Q: What does MACE-MPA-0 (machine-learned potential) give for an antimony-on-silicon substitution in ordered FeGe0.5Si0.5 [P4/mmm] (on 1 of 8 sublattice sites)?
A: The substitution energy is 2.98 eV.

Task: estimate the r2SCAN result for a selenium-on-arsenic substitution (site 3 of 4) in In3Ga3P2As4 [P1] (on 1 of 8 sublattice sites) (remark: doubtful).
Answer: substitution energy 0.04 eV

Q: What does r2SCAN give for a gallium-on-indium substitution in YInO3 [Pnma] (on 1 of 8 sublattice sites)?
A: The substitution energy is -0.58 eV.

Q: What does r2SCAN+rVV10+SOC give for an yttrium-on-titanium substitution in B11 TiAu [P4/nmm] (on 1 of 16 sublattice sites) (remark: doubtful: it includes the strain energy of another functional's geometry)?
A: The substitution energy is 0.67 eV.

Task: estimate the rMS-RPBEl result for a hafnium-on-yttrium substitution (14-fold site) in Y4RuPt3 [P4/mmm] (on 1 of 16 sublattice sites) (remark: doubtful: it includes the strain energy of another functional's geometry).
Answer: substitution energy -0.31 eV

Q: What does PET-OMat-S (machine-learned potential) give for a lead-on-tantalum substitution (next to 5 As, 3 P and 3 Ta) in Ta3MoAs4P4 [Cm] (on 1 of 9 sublattice sites)?
A: The substitution energy is 3.73 eV.

Q: What does r2SCAN give for a tin-on-aluminum substitution in NiAl2O4 spinel (on 1 of 16 sublattice sites) (remark: doubtful: the cells may be in different spin or electronic states, so their differences needn't come from the stated change)?
A: The substitution energy is 1.44 eV.

Task: estimate the HSE06 result for a cadmium-on-indium substitution in InGaS3 [P61] (on 1 of 6 sublattice sites) (remark: doubtful: it includes the strain energy of another functional's geometry).
Answer: substitution energy 1.73 eV

Task: estimate the r2SCAN+rVV10 result for Al substituting for Fe (next to 5 Co and 3 Fe) in Fe5Co3 [R-3m] (1 in 20) (remark: doubtful: it includes the strain energy of another functional's geometry).
Answer: substitution energy -0.38 eV

Q: What does r2SCAN give for an indium-on-aluminum substitution (site 6 of 10) in AgAl5 [P3m1] (on 1 of 40 sublattice sites)?
A: The substitution energy is 0.85 eV.

Q: What does r2SCAN give for W substituting for Ti in TiTa2Nb5C4 [P3m1] (1 in 4)?
A: The substitution energy is 0.35 eV.

Q: What does BEEF-vdW give for Ti substituting for Ta (next to 4 As and 2 P) in Ta3Nb3AsP5 [P1] (1 in 12)?
A: The substitution energy is -0.49 eV.

Q: What does SevenNet-l3i5 (machine-learned potential) give for a silver-on-iridium substitution in IrN2 [P21/c] (on 1 of 16 sublattice sites)?
A: The substitution energy is 1.35 eV.

Task: estimate the r2SCAN result for a thallium-on-potassium substitution in Rb2KRhF6 [Fm-3m] (on 1 of 4 sublattice sites).
Answer: substitution energy 2.65 eV

Q: What does SevenNet-0 (machine-learned potential) give for a cadmium-on-indium substitution (next to 4 As) in In3Ga4P3As4 [R3m] (on 1 of 9 sublattice sites)?
A: The substitution energy is 0.26 eV.

Task: estimate the r2SCAN result for a bismuth-on-tin substitution in ordered Sn0.2Ge0.2Si0.6 [R-3m] (on 1 of 6 sublattice sites).
Answer: substitution energy 1.23 eV

Q: What does PET-OMat-S (machine-learned potential) give for Te substituting for Se (next to 2 Cu and 2 Ge) in orthorhombic Cu2GeSe3 [Imm2] (1 in 15)?
A: The substitution energy is 0.34 eV.

Q: What does r2SCAN give for an iodine-on-selenium substitution (3-fold site) in a sheet of HfSe3 (on 1 of 48 sublattice sites) (remark: doubtful)?
A: The substitution energy is 0.48 eV.

Task: estimate the PBEsol result for S substituting for N (site 4 of 6) in AlB2N3 [Pm] (1 in 36) (remark: doubtful: the cell isn't fully relaxed).
Answer: substitution energy 4.15 eV

Q: What does HSE06 give for an arsenic-on-sulfur substitution (site 2 of 2) in Ag2In2S3Te [C2] (on 1 of 12 sublattice sites)?
A: The substitution energy is 1.62 eV.

Q: What does MACE-MPA-0 (machine-learned potential) give for a tungsten-on-silicon substitution in Y5Si3 [P63/mcm] (on 1 of 12 sublattice sites)?
A: The substitution energy is 3.95 eV.

Task: estimate the vdW-DF-C09 result for a nickel-on-niobium substitution in 1T-NbS2 (on 1 of 9 sublattice sites) (remark: doubtful: it includes the strain energy of another functional's geometry).
Answer: substitution energy 3.02 eV

Q: What does PBEsol give for a sulfur-on-tellurium substitution in Na3TeF [Pm-3m] (on 1 of 8 sublattice sites)?
A: The substitution energy is -0.08 eV.

Q: What does r2SCAN+rVV10 give for an arsenic-on-lead substitution in alpha-PbO (on 1 of 16 sublattice sites) (remark: doubtful)?
A: The substitution energy is 1.47 eV.